Calculated properties

r²SCAN+rVV10 run on monoclinic (P21/c) ZrO2 with Ge on 6.25% of the cation sites, clamped to the polar phase's (001) plane at -1% biaxial strain, in its own lowest orientation, one quasi-random Zr30Ge2O64 cell finished: effective coordination number of Ge = 5.7, mean bond length of Ge = 1.927 Å, effective coordination number of Zr = 6.6, mean bond length of Zr = 2.131 Å, effective coordination number of O = 3.3, mean bond length of O = 2.115 Å
r²SCAN+rVV10//PBE0-D3(BJ) run on the gas-phase reaction Al(C2H5)2I → Al(C2H5) + CH3CH2I (remark: not checked against measurements) finished: reaction enthalpy at 298 K = 318.6 kJ/mol